Calculated properties

Be₃WN₄ (space group Pmn2₁) | r²SCAN | ΔH_f -0.98 eV/atom
YCuZn₂Te₄ (space group R3m) | r²SCAN | ΔH_f -0.81 eV/atom
WF₄ (space group Fmmm) | r2SCAN+U+rVV10 | ΔH_f -2.60 eV/atom
MgHgSiTe₄ (space group I4̄) | r²SCAN | ΔH_f -0.39 eV/atom
HgAs (space group Cmce), non-spin-polarized | GGA-PBE | ΔH_f 0.06 eV/atom
Ti5Rh (space group C2/m) | GGA-PBE | ΔH_f -0.30 eV/atom
Ca3AuRuO6 (space group R-3c) | r²SCAN | ΔH_f -2.06 eV/atom
MnPd2Be (space group P4/mmm) | r²SCAN | ΔH_f -0.57 eV/atom
VMnCoAl (space group P4₂/mmc) | r²SCAN | ΔH_f -0.33 eV/atom
KNiIO₆ (space group P6̄c2), non-spin-polarized | GGA-PBE | ΔH_f -0.73 eV/atom
MgSn₂F₆ (space group P2₁/c) | r²SCAN | ΔH_f -2.86 eV/atom
MgBeH₄ (space group Cmcm) | HSE | ΔH_f -0.14 eV/atom